- C1 Mo3 N1 Ru1 (Imm2), ε_[100] = -1%, uniaxial: MACE-MPA-0 (machine-learned potential) mean atomic volume 12 Å³/atom